First-principles data

When SrLa2ThN4 (Fmm2) is calculated with r²SCAN, the number of 5f electrons per thorium atom in filled states is 0.6, the occupied Th 5f band center relative to the valence band maximum is -1.20 eV, the number of 2p electrons per nitrogen atom in filled states is 4.1 and the occupied N 2p band center relative to the valence band maximum is -1.38 eV.
When ScCa$_{4}$S$_{5}$ (I4/mmm) is calculated with r²SCAN, the number of 3d electrons per scandium atom in filled states is 1.8, the number of 3p electrons per sulfur atom in filled states is 5.3 and the occupied S 3p band center relative to the Fermi level is -4.51 eV.
When Cs2LiScCl6 (cesium lithium scandium chloride) (R-3m, rhombohedral) is calculated with r²SCAN+rVV10, the number of 5p electrons per cesium atom in filled states is 6.0, the occupied Cs 5p band center relative to the valence band maximum is -5.75 eV, the number of 3d electrons per scandium atom in filled states is 1.5, the number of 3p electrons per chlorine atom in filled states is 5.6 and the occupied Cl 3p band center relative to the valence band maximum is -1.24 eV.
When 57R-SiC is calculated with r²SCAN, the number of 3p electrons per silicon atom in filled states is 2.0, the number of 2p electrons per carbon atom in filled states is 3.8 and the occupied C 2p band center relative to the valence band maximum is -3.66 eV.
We ran r²SCAN on IrYLa (C2/m) and found that its number of 5d electrons per iridium atom in filled states is 8.0 and its occupied Ir 5d band center relative to the Fermi level is -2.69 eV.
When tetragonal TmAgTe2 is calculated with r²SCAN+rVV10, the number of 4d electrons per silver atom in filled states is 9.9, the occupied Ag 4d band center relative to the valence band maximum is -4.22 eV, the number of 5d electrons per thulium atom in filled states is 1.9, the number of 5s electrons per tellurium atom in filled states is 1.7, the occupied Te 5s band center relative to the valence band maximum is -11.22 eV and the number of 5p electrons per tellurium atom in filled states is 4.6.
We ran r²SCAN on V$_{5}$NbSb$_{2}$ (P$\bar{4}$m2) and found that its number of 4d electrons per niobium atom in filled states is 4.6, its occupied Nb 4d band center relative to the Fermi level is -2.19 eV, its number of 3d electrons per vanadium atom in filled states is 4.1, its occupied V 3d band center relative to the Fermi level is -1.43 eV, its number of 5s electrons per antimony atom in filled states is 1.4 and its occupied Sb 5s band center relative to the Fermi level is -10.84 eV.
When La2CrIr3As4 (P-4m2) is calculated with r²SCAN, the number of 5d electrons per iridium atom in filled states is 8.0, the occupied Ir 5d band center relative to the Fermi level is -3.14 eV, the number of 4s electrons per arsenic atom in filled states is 1.5, the occupied As 4s band center relative to the Fermi level is -12.04 eV, the number of 4p electrons per arsenic atom in filled states is 3.5 and the occupied As 4p band center relative to the Fermi level is -4.47 eV.
We ran r²SCAN on CuPtNiFe (I$\bar{4}$m2) and found that its number of 3d electrons per iron atom in filled states is 6.5, its occupied Fe 3d band center relative to the Fermi level is -3.60 eV, its number of 3d electrons per nickel atom in filled states is 8.9, its occupied Ni 3d band center relative to the Fermi level is -1.87 eV, its number of 5d electrons per platinum atom in filled states is 9.1 and its occupied Pt 5d band center relative to the Fermi level is -3.89 eV.
When Cu$_{2}$Cr$_{2}$As$_{3}$O (P4/nmm) is calculated with r²SCAN+rVV10, the number of 4p electrons per arsenic atom in filled states is 3.6, the occupied As 4p band center relative to the Fermi level is -3.67 eV, the number of 2p electrons per oxygen atom in filled states is 5.0 and the occupied O 2p band center relative to the Fermi level is -6.11 eV.
We ran r²SCAN on In$_{5}$Te (Cmmm) and found that its number of 5p electrons per tellurium atom in filled states is 4.1 and its occupied Te 5p band center relative to the Fermi level is -2.96 eV.
We ran r²SCAN+rVV10 on La4BiTe3 (I4/mmm) and found that its number of 5d electrons per lanthanum atom in filled states is 2.1, its number of 4f electrons per lanthanum atom in filled states is 0.2, its occupied La 4f band center relative to the Fermi level is -1.93 eV, its number of 6s electrons per bismuth atom in filled states is 1.5, its occupied Bi 6s band center relative to the Fermi level is -11.02 eV and its number of 6p electrons per bismuth atom in filled states is 3.7.